Computed values

Compound & Symmetry & Method & Remark & Result \\
\hline
BaGa4O7 & Pmn21 & r²SCAN & signs depend on the cell's orientation & e$_{15}$ 0.27 C/m2; e$_{24}$ 0.49 C/m2; e$_{31}$ 0.39 C/m2; e$_{32}$ 0.23 C/m2; e$_{33}$ 2.09 C/m2 \\
CsAs$_4$F$_{13}$ & #82 & r²SCAN & signs depend on the cell's orientation & e$_{14}$ -0.10 C/m2; e$_{15}$ -0.34 C/m2; e$_{31}$ -0.47 C/m2; e$_{36}$ -0.30 C/m2 \\
BaAg$_2$SiTe$_2$Se$_2$ & #5 & r2SCAN+rVV10 and r2SCAN & signs depend on the cell's orientation & e$_{14}$ 0.02 C/m2; e$_{16}$ -0.31 C/m2; e$_{21}$ -0.53 C/m2; e$_{22}$ -0.20 C/m2; e$_{23}$ -0.27 C/m2; e$_{25}$ 0.07 C/m2 \\
Ag$_2$CuAsO$_4$ & #1 & r²SCAN & signs depend on the cell's orientation & e$_{31}$ -0.20 C/m2; e$_{32}$ 0.14 C/m2; e$_{33}$ 0.05 C/m2; e$_{34}$ -0.04 C/m2; e$_{35}$ -0.26 C/m2; e$_{36}$ 0.34 C/m2 \\
Ca$_7$CuPt$_2$O$_{12}$ (calcium copper platinum oxide) & #5 & r2SCAN and HSE06 & signs depend on the cell's orientation & e$_{34}$ -0.16 C/m2; e$_{36}$ -0.08 C/m2 \\
GaCrMoO6 & P42nm & r2SCAN+U and HSE06 & signs depend on the cell's orientation & e$_{15}$ -0.52 C/m2; e$_{31}$ -0.31 C/m2; e$_{33}$ -0.03 C/m2 \\
Na4Ga3Si3O12Cl & P-43n & r²SCAN & signs depend on the cell's orientation & e$_{14}$ 0.20 C/m2 \\
Ag2Al2Se3S & C2 & r²SCAN & signs depend on the cell's orientation & e$_{34}$ 0.16 C/m2; e$_{36}$ 0.17 C/m2 \\
GaPOS$_3$ & #1 & r²SCAN & signs depend on the cell's orientation & e$_{21}$ -0.07 C/m2; e$_{22}$ 0.03 C/m2; e$_{23}$ 0.03 C/m2; e$_{24}$ -0.05 C/m2; e$_{25}$ 0.04 C/m2; e$_{26}$ 0.03 C/m2 \\
Zn$_2$NF & #122 & r²SCAN & signs depend on the cell's orientation & e$_{14}$ 0.08 C/m2; e$_{36}$ 0.14 C/m2 \\
BaSrAgBi & F-43m & r2SCAN+rVV10 and r2SCAN & signs depend on the cell's orientation & e$_{14}$ 0.05 C/m2 \\
AgZn$_3$InS$_5$ (silver zinc indium sulfide) & #1 & r²SCAN & signs depend on the cell's orientation & e$_{31}$ 0.03 C/m2; e$_{32}$ -0.01 C/m2; e$_{33}$ -0.01 C/m2; e$_{34}$ 0.01 C/m2; e$_{35}$ -0.14 C/m2; e$_{36}$ 0.00 C/m2 \\
C7H14O2Cl2 & P1 & r2SCAN+rVV10 and r2SCAN & signs depend on the cell's orientation & e$_{31}$ 0.00 C/m2; e$_{32}$ -0.05 C/m2; e$_{33}$ -0.07 C/m2; e$_{34}$ -0.08 C/m2; e$_{35}$ 0.04 C/m2; e$_{36}$ 0.02 C/m2 \\
tetragonal Ru$_2$Si$_3$ & - & r²SCAN & signs depend on the cell's orientation & e$_{15}$ 0.99 C/m2; e$_{31}$ 3.83 C/m2 \\
Zr$_{11}$VO$_{24}$ (zirconium vanadium oxide) & #1 & r2SCAN+U and HSE06 & signs depend on the cell's orientation & e$_{11}$ 0.28 C/m2; e$_{12}$ -0.17 C/m2; e$_{13}$ 0.08 C/m2; e$_{14}$ 0.02 C/m2; e$_{15}$ -0.07 C/m2; e$_{16}$ -0.15 C/m2 \\
Si$_3$As$_4$ & #215 & r²SCAN & signs depend on the cell's orientation & e$_{14}$ 0.23 C/m2 \\